Zr2TaRu5Si2 in P4/mbm / r2SCAN / colour CIELAB (L*): 77 / colour CIELAB (a*): 0.00 / colour CIELAB (b*): -2 / colour CIELAB (C*): 2